Calculated properties

crystal & space group & case & theory & remark & result \\
\hline
GaMn3Li2O8 & No. 166 & at 4 GPa & PBEsol & - & N(E) within ~0.4 eV of EF 0.230 states/eV per atom; spin polarisation of the electronic states near the Fermi level -97.70 %; maximum spin magnetic moment on a single atom 2.495 Bohr magnetons \\
ReMoS4 & No. 164 & at 4 GPa & PBE+D3(BJ) & doubtful & N(E) within ~0.4 eV of EF 0.431 states/eV per atom \\